Calculated properties

Crystal	System	Theory	Remark	Bader charge of O (ground state) [e]	Bader charge of O (with the core hole, counting its charge) [e]	Adsorbate's gain of Bader electrons with the core hole (which overstates the charge transfer)
(101) surface of α-cristobalite SiO<sub>2</sub> with a single-silanol density of 4.9 nm⁻²	O atom (in Cl3HHfLaO2; bonded to Hf and La) of the adsorbed product of the step La-O-H* + HfCl4 → La-O-HfCl3* + HCl (earlier: LaCp3 binds at O-H and loses Cp as CpH, then H2O replaces the grafted group's Cp with OH, releasing CpH (twice)), coverage 0.61 per nm²	r2SCAN on r2SCAN+rVV10 geometries	the product may have lower forms	-1.16	-0.70	0.13